Relaxed structures from a DFT study of these cases:
- an antiparallel bilayer of Bi2Te3 in AbCaB CbAcB stacking; sites lettered from the bottom, anions in capitals
- an antiparallel bilayer of Bi2Te3 midway between AbCaB CbAcB and AbCaB AcBaC stacking; sites lettered from the bottom, anions in capitals
- an antiparallel bilayer of Bi2Te3 in AbCaB BaCbA stacking; sites lettered from the bottom, anions in capitals
- an antiparallel bilayer of Bi2Te3 sliding from AbCaB CbAcB to AbCaB AcBaC stacking; sites lettered from the bottom, anions in capitals
- an antiparallel bilayer of Bi2Te3 with its upper layer shifted 1/6 of the cell's long diagonal from AbCaB BaCbA stacking; sites lettered from the bottom, anions in capitals
- an antiparallel bilayer of Bi2Te3 with its upper layer shifted 5/12 of the cell's long diagonal from AbCaB BaCbA stacking; sites lettered from the bottom, anions in capitals

They can include metastable forms, forms that only their symmetry keeps from distorting, and reference structures, such as a clean host or a free molecule. Many lattices were held, and may come from another functional.

A free-standing sheet (2 Bi and 3 Te atoms), relaxed in r2SCAN+rVV10 with the lattice free:
5
Lattice="3.7842 -2.1848 0 3.7842 2.1848 0 0 0 22" pbc="T T F"
Te 0 0 7.219
Bi 2.523 0 8.94
Te 5.046 0 11
Bi 0 0 13.06
Te 2.523 0 14.781

A free-standing sheet (4 Bi and 6 Te atoms), relaxed in r2SCAN+rVV10:
10
Lattice="3.7842 -2.1848 0 3.7842 2.1848 0 0 0 33" pbc="T T F"
Te 0 0 6.92
Bi 2.523 0 8.641
Te 5.046 0 10.701
Bi 0 0 12.758
Te 2.523 0 14.485
Te 2.523 0 18.515
Bi 0 0 20.242
Te 5.046 0 22.299
Bi 2.523 0 24.359
Te 0 0 26.08

A free-standing sheet (4 Bi and 6 Te atoms), relaxed in r2SCAN+rVV10 with the layers' lateral shift held:
10
Lattice="3.7842 -2.1848 0 3.7842 2.1848 0 0 0 33" pbc="T T F"
Te 0.01 0 7.108
Bi 2.543 0 8.829
Te 5.04 0 10.889
Bi 7.566 0 12.946
Te 2.501 0 14.674
Te 3.807 0 18.325
Bi 1.269 0 20.053
Te 6.31 0 22.111
Bi 3.763 0 24.171
Te 1.249 0 25.892

A free-standing sheet (4 Bi and 6 Te atoms), relaxed in r2SCAN+rVV10:
10
Lattice="3.7842 -2.1848 0 3.7842 2.1848 0 0 0 33" pbc="T T F"
Te 0 0 7.384
Bi 2.523 0 9.105
Te 5.046 0 11.166
Bi 0 0 13.224
Te 2.523 0 14.952
Te 5.046 0 18.046
Bi 2.523 0 19.776
Te 0 0 21.834
Bi 5.046 0 23.895
Te 2.523 0 25.616

A free-standing sheet (4 Bi and 6 Te atoms), relaxed in r2SCAN+rVV10 with the layers' lateral shift held:
10
Lattice="3.7842 -2.1848 0 3.7842 2.1848 0 0 0 33" pbc="T T F"
Te 7.566 0 7.34
Bi 2.513 0 9.061
Te 5.051 0 11.121
Bi 7.565 0 13.179
Te 2.533 0 14.908
Te 5.666 0 18.091
Bi 3.144 0 19.821
Te 0.632 0 21.879
Bi 5.686 0 23.939
Te 3.162 0 25.66

A free-standing sheet (4 Bi and 6 Te atoms), relaxed in r2SCAN+rVV10 with the layers' lateral shift held:
10
Lattice="3.7842 -2.1848 0 3.7842 2.1848 0 0 0 33" pbc="T T F"
Te 0.004 0 7.299
Bi 2.523 0 9.02
Te 5.05 0 11.08
Bi 7.56 0 13.138
Te 2.523 0 14.867
Te 6.307 0 18.133
Bi 3.776 0 19.862
Te 1.266 0 21.92
Bi 6.307 0 23.98
Te 3.788 0 25.701

A free-standing sheet (2 Bi and 3 Te atoms), relaxed in r2SCAN+rVV10:
5
Lattice="3.7842 -2.1848 0 3.7842 2.1848 0 0 0 33" pbc="T T F"
Te 0 0 12.719
Bi 2.523 0 14.44
Te 5.046 0 16.5
Bi 0 0 18.56
Te 2.523 0 20.281

A free-standing sheet (2 Bi and 3 Te atoms), relaxed in r2SCAN+rVV10:
5
Lattice="3.7577 -2.1848 0 3.7577 2.1848 0 0 0 22" pbc="T T F"
Te 7.502 0 7.205
Bi 2.498 0 8.933
Te 5.01 0 11
Bi 0.007 0 13.067
Te 2.518 0 14.795

A free-standing sheet (2 Bi and 3 Te atoms), relaxed in r2SCAN+rVV10:
5
Lattice="3.8107 -2.1848 0 3.8107 2.1848 0 0 0 22" pbc="T T F"
Te 0.013 0 7.232
Bi 2.547 0 8.946
Te 5.081 0 11
Bi 7.614 0 13.054
Te 2.528 0 14.768

A free-standing sheet (2 Bi and 3 Te atoms), relaxed in rev-vdW-DF2 with the lattice free:
5
Lattice="3.7918 -2.1892 0 3.7918 2.1892 0 0 0 22" pbc="T T F"
Te 0 0 7.197
Bi 2.528 0 8.936
Te 5.056 0 11
Bi 0 0 13.064
Te 2.528 0 14.803

A free-standing sheet (4 Bi and 6 Te atoms), relaxed in rev-vdW-DF2:
10
Lattice="3.7918 -2.1892 0 3.7918 2.1892 0 0 0 33" pbc="T T F"
Te 0 0 6.947
Bi 2.528 0 8.685
Te 5.056 0 10.749
Bi 0 0 12.809
Te 2.528 0 14.558
Te 2.528 0 18.442
Bi 0 0 20.191
Te 5.056 0 22.251
Bi 2.528 0 24.315
Te 0 0 26.053

A free-standing sheet (4 Bi and 6 Te atoms), relaxed in rev-vdW-DF2 with the layers' lateral shift held:
10
Lattice="3.7918 -2.1892 0 3.7918 2.1892 0 0 0 33" pbc="T T F"
Te 0.011 0 7.129
Bi 2.551 0 8.867
Te 5.05 0 10.933
Bi 7.581 0 12.994
Te 2.502 0 14.745
Te 3.818 0 18.255
Bi 1.272 0 20.006
Te 6.324 0 22.067
Bi 3.768 0 24.133
Te 1.249 0 25.871

A free-standing sheet (4 Bi and 6 Te atoms), relaxed in rev-vdW-DF2:
10
Lattice="3.7918 -2.1892 0 3.7918 2.1892 0 0 0 33" pbc="T T F"
Te 0 0 7.426
Bi 2.528 0 9.165
Te 5.056 0 11.23
Bi 0 0 13.294
Te 2.528 0 15.047
Te 5.056 0 17.952
Bi 2.528 0 19.708
Te 0 0 21.769
Bi 5.056 0 23.835
Te 2.528 0 25.574

A free-standing sheet (4 Bi and 6 Te atoms), relaxed in rev-vdW-DF2 with the layers' lateral shift held:
10
Lattice="3.7918 -2.1892 0 3.7918 2.1892 0 0 0 33" pbc="T T F"
Te 7.58 0 7.369
Bi 2.516 0 9.108
Te 5.061 0 11.174
Bi 7.58 0 13.238
Te 2.541 0 14.992
Te 5.675 0 18.007
Bi 3.149 0 19.763
Te 0.634 0 21.825
Bi 5.699 0 23.893
Te 3.171 0 25.631

A free-standing sheet (4 Bi and 6 Te atoms), relaxed in rev-vdW-DF2 with the layers' lateral shift held:
10
Lattice="3.7918 -2.1892 0 3.7918 2.1892 0 0 0 33" pbc="T T F"
Te 0.004 0 7.343
Bi 2.528 0 9.081
Te 5.06 0 11.146
Bi 7.575 0 13.207
Te 2.528 0 14.961
Te 6.32 0 18.039
Bi 3.783 0 19.793
Te 1.268 0 21.854
Bi 6.32 0 23.919
Te 3.796 0 25.657

A free-standing sheet (2 Bi and 3 Te atoms), relaxed in rev-vdW-DF2:
5
Lattice="3.7918 -2.1892 0 3.7918 2.1892 0 0 0 33" pbc="T T F"
Te 0 0 12.697
Bi 2.528 0 14.436
Te 5.056 0 16.5
Bi 0 0 18.564
Te 2.528 0 20.303

A free-standing sheet (2 Bi and 3 Te atoms), relaxed in rev-vdW-DF2:
5
Lattice="3.7653 -2.1892 0 3.7653 2.1892 0 0 0 22" pbc="T T F"
Te 7.517 0 7.183
Bi 2.503 0 8.93
Te 5.02 0 11
Bi 0.007 0 13.07
Te 2.524 0 14.817

A free-standing sheet (2 Bi and 3 Te atoms), relaxed in rev-vdW-DF2:
5
Lattice="3.8184 -2.1892 0 3.8184 2.1892 0 0 0 22" pbc="T T F"
Te 0.013 0 7.21
Bi 2.553 0 8.942
Te 5.091 0 11
Bi 7.63 0 13.058
Te 2.533 0 14.79

A free-standing sheet (2 Bi and 3 Te atoms), relaxed in optB86b-vdW with the lattice free:
5
Lattice="3.7819 -2.1835 0 3.7819 2.1835 0 0 0 22" pbc="T T F"
Te 0 0 7.195
Bi 2.521 0 8.937
Te 5.042 0 11
Bi 0 0 13.063
Te 2.521 0 14.805

A free-standing sheet (4 Bi and 6 Te atoms), relaxed in optB86b-vdW:
10
Lattice="3.7819 -2.1835 0 3.7819 2.1835 0 0 0 33" pbc="T T F"
Te 0 0 6.944
Bi 2.521 0 8.685
Te 5.042 0 10.749
Bi 0 0 12.808
Te 2.521 0 14.559
Te 2.521 0 18.441
Bi 0 0 20.192
Te 5.042 0 22.251
Bi 2.521 0 24.315
Te 0 0 26.056

A free-standing sheet (4 Bi and 6 Te atoms), relaxed in optB86b-vdW with the layers' lateral shift held:
10
Lattice="3.7819 -2.1835 0 3.7819 2.1835 0 0 0 33" pbc="T T F"
Te 0.012 0 7.128
Bi 2.545 0 8.869
Te 5.037 0 10.933
Bi 7.56 0 12.993
Te 2.495 0 14.747
Te 3.809 0 18.253
Bi 1.269 0 20.006
Te 6.307 0 22.067
Bi 3.758 0 24.132
Te 1.246 0 25.872

A free-standing sheet (4 Bi and 6 Te atoms), relaxed in optB86b-vdW:
10
Lattice="3.7819 -2.1835 0 3.7819 2.1835 0 0 0 33" pbc="T T F"
Te 0 0 7.424
Bi 2.521 0 9.165
Te 5.042 0 11.23
Bi 0 0 13.293
Te 2.521 0 15.048
Te 5.042 0 17.95
Bi 2.521 0 19.709
Te 0 0 21.77
Bi 5.042 0 23.835
Te 2.521 0 25.576

A free-standing sheet (4 Bi and 6 Te atoms), relaxed in optB86b-vdW with the layers' lateral shift held:
10
Lattice="3.7819 -2.1835 0 3.7819 2.1835 0 0 0 33" pbc="T T F"
Te 7.56 0 7.367
Bi 2.51 0 9.108
Te 5.048 0 11.174
Bi 7.56 0 13.237
Te 2.534 0 14.993
Te 5.66 0 18.006
Bi 3.14 0 19.764
Te 0.632 0 21.826
Bi 5.684 0 23.892
Te 3.162 0 25.633

A free-standing sheet (4 Bi and 6 Te atoms), relaxed in optB86b-vdW with the layers' lateral shift held:
10
Lattice="3.7819 -2.1835 0 3.7819 2.1835 0 0 0 33" pbc="T T F"
Te 0.005 0 7.34
Bi 2.521 0 9.081
Te 5.047 0 11.146
Bi 7.554 0 13.206
Te 2.521 0 14.962
Te 6.303 0 18.038
Bi 3.772 0 19.794
Te 1.266 0 21.854
Bi 6.303 0 23.919
Te 3.787 0 25.66

A free-standing sheet (2 Bi and 3 Te atoms), relaxed in optB86b-vdW:
5
Lattice="3.7819 -2.1835 0 3.7819 2.1835 0 0 0 33" pbc="T T F"
Te 0 0 12.695
Bi 2.521 0 14.437
Te 5.042 0 16.5
Bi 0 0 18.563
Te 2.521 0 20.305

A free-standing sheet (2 Bi and 3 Te atoms), relaxed in optB86b-vdW:
5
Lattice="3.7554 -2.1835 0 3.7554 2.1835 0 0 0 22" pbc="T T F"
Te 7.497 0 7.181
Bi 2.496 0 8.93
Te 5.007 0 11
Bi 0.007 0 13.07
Te 2.517 0 14.819

A free-standing sheet (2 Bi and 3 Te atoms), relaxed in optB86b-vdW:
5
Lattice="3.8083 -2.1835 0 3.8083 2.1835 0 0 0 22" pbc="T T F"
Te 0.013 0 7.208
Bi 2.546 0 8.943
Te 5.078 0 11
Bi 7.61 0 13.057
Te 2.526 0 14.792

A free-standing sheet (2 Bi and 3 Te atoms), relaxed in LDA with the lattice free:
5
Lattice="3.7323 -2.1548 0 3.7323 2.1548 0 0 0 22" pbc="T T F"
Te 0 0 7.26
Bi 2.488 0 8.976
Te 4.976 0 11
Bi 0 0 13.024
Te 2.488 0 14.74

A free-standing sheet (4 Bi and 6 Te atoms), relaxed in LDA:
10
Lattice="3.7323 -2.1548 0 3.7323 2.1548 0 0 0 33" pbc="T T F"
Te 0 0 7.132
Bi 2.488 0 8.848
Te 4.976 0 10.872
Bi 0 0 12.892
Te 2.488 0 14.622
Te 2.488 0 18.378
Bi 0 0 20.108
Te 4.976 0 22.128
Bi 2.488 0 24.152
Te 0 0 25.868

A free-standing sheet (4 Bi and 6 Te atoms), relaxed in LDA with the layers' lateral shift held:
10
Lattice="3.7323 -2.1548 0 3.7323 2.1548 0 0 0 33" pbc="T T F"
Te 0.009 0 7.327
Bi 2.51 0 9.042
Te 4.97 0 11.068
Bi 7.463 0 13.088
Te 2.465 0 14.823
Te 3.756 0 18.177
Bi 1.252 0 19.912
Te 6.224 0 21.932
Bi 3.71 0 23.958
Te 1.231 0 25.673

A free-standing sheet (4 Bi and 6 Te atoms), relaxed in LDA:
10
Lattice="3.7323 -2.1548 0 3.7323 2.1548 0 0 0 33" pbc="T T F"
Te 0 0 7.626
Bi 2.488 0 9.343
Te 4.976 0 11.369
Bi 0 0 13.396
Te 2.488 0 15.136
Te 4.976 0 17.863
Bi 2.488 0 19.608
Te 0 0 21.63
Bi 4.976 0 23.657
Te 2.488 0 25.372

A free-standing sheet (4 Bi and 6 Te atoms), relaxed in LDA with the layers' lateral shift held:
10
Lattice="3.7323 -2.1548 0 3.7323 2.1548 0 0 0 33" pbc="T T F"
Te 7.462 0 7.585
Bi 2.475 0 9.301
Te 4.983 0 11.327
Bi 7.458 0 13.351
Te 2.503 0 15.091
Te 5.583 0 17.909
Bi 3.096 0 19.651
Te 0.625 0 21.673
Bi 5.613 0 23.699
Te 3.124 0 25.414

A free-standing sheet (4 Bi and 6 Te atoms), relaxed in LDA with the layers' lateral shift held:
10
Lattice="3.7323 -2.1548 0 3.7323 2.1548 0 0 0 33" pbc="T T F"
Te 0.007 0 7.541
Bi 2.489 0 9.256
Te 4.982 0 11.283
Bi 7.452 0 13.305
Te 2.488 0 15.046
Te 6.22 0 17.954
Bi 3.72 0 19.695
Te 1.25 0 21.717
Bi 6.221 0 23.744
Te 3.739 0 25.459

A free-standing sheet (2 Bi and 3 Te atoms), relaxed in LDA:
5
Lattice="3.7323 -2.1548 0 3.7323 2.1548 0 0 0 33" pbc="T T F"
Te 0 0 12.76
Bi 2.488 0 14.476
Te 4.976 0 16.5
Bi 0 0 18.524
Te 2.488 0 20.24

A free-standing sheet (2 Bi and 3 Te atoms), relaxed in LDA:
5
Lattice="3.7062 -2.1548 0 3.7062 2.1548 0 0 0 22" pbc="T T F"
Te 7.399 0 7.245
Bi 2.464 0 8.969
Te 4.942 0 11
Bi 0.007 0 13.031
Te 2.484 0 14.755

A free-standing sheet (2 Bi and 3 Te atoms), relaxed in LDA:
5
Lattice="3.7584 -2.1548 0 3.7584 2.1548 0 0 0 22" pbc="T T F"
Te 0.013 0 7.274
Bi 2.513 0 8.982
Te 5.011 0 11
Bi 7.51 0 13.018
Te 2.492 0 14.726

A free-standing sheet (4 Bi and 6 Te atoms), relaxed in r2SCAN+rVV10 with the layers' lateral shift held:
10
Lattice="3.7842 -2.1848 0 3.7842 2.1848 0 0 0 33" pbc="T T F"
Te 3.788 2.169 7.225
Bi 2.523 -0.024 8.946
Te 5.05 0.002 11.006
Bi 3.777 -2.175 13.063
Te 2.523 0.028 14.792
Te 6.307 0.518 18.208
Bi 3.777 0.537 19.937
Te 1.265 0.544 21.994
Bi 6.307 0.571 24.054
Te 3.788 0.562 25.775
